Simulation summary

| Compound | Symmetry | Method | Average volume per atom [Å³ per atom] |
|---|---|---|---|
| GaIr₂Mg | P4/mmm, No. 123 | TM | 13.9 |